{"compound": "Pb3SnSTe2Se", "space_group": "Pm", "method": "HISS", "remark": "doubtful: it includes the strain energy of another functional's geometry", "mixing enthalpy with respect to Pmm2 SnPb3STe3 and Pmm2 SnPb3SSe3 [meV per atom]": 0.446}